- SrZr₃N₄ in R3̄m, No. 166: DFT (r2SCAN) intraband plasma frequency 4.58 eV, Fermi velocity vF (rms) 6.87 ×10⁵ m/s, ρ·λ 17.0 ×10⁻¹⁶ Ω m², minimum unscreened plasma frequency 3.94 eV, maximum plasma frequency 4.87 eV, electrical resistivity times electron mean free path (ρ·λ) for transport along the best axis 14.6 ×10⁻¹⁶ Ω m²
- Rb4LiZn3F12 in Im-3m: DFT (r2SCAN) G 30.6 GPa, Young's modulus 78.7 GPa, Poisson ratio (ν) 0.29, calculated density 4.66 g cm⁻³, bulk modulus 61.6 GPa, universal elastic anisotropy index 0.62
- Ag₂AsS₂ in Pc, No. 7: DFT (r2SCAN) per-atom electron population of the occupied Ag(4d) states 9.8, band center ε_4d − E_VBM of occupied Ag states -4.01 eV, per-atom electron population of the occupied As(4s) states 1.7, band center ε_4s − E_VBM of occupied As states -11.21 eV, per-atom electron population of the occupied As(4p) states 3.0, per-atom electron population of the occupied S(3p) states 4.7
- Li5NbO5 in C2/m: DFT (r2SCAN) E above hull 10 meV atom⁻¹, cohesive energy of the solid 5.05 eV per atom, calculated density 3.24 g cm⁻³